| Compound | Space group | Theory | Average partial charge on strontium by Bader partitioning [e] | Average partial charge on gadolinium by Bader partitioning [e] | Average partial charge on gold by Bader partitioning [e] | Average partial charge on selenium by Bader partitioning [e] |
|---|---|---|---|---|---|---|
| SrGdAuSe3 | Cmcm | r2SCAN+rVV10 | 1.53 | 1.85 | -0.27 | -1.04 |